First-principles data

Pt3Be–ZrO2 interface by r2SCAN (remark: a learned potential made the glass; this method failed a lab check: effective work function on HfO₂) => effective work function (EWF) 4.96 eV
cubic Nb3Pt(111)/cubic NiSi2(111) by r2SCAN+rVV10 => ideal work of separation 3.96 J m⁻², smallest cross-interface atomic separation 2.44 Å, CPD -0.566 eV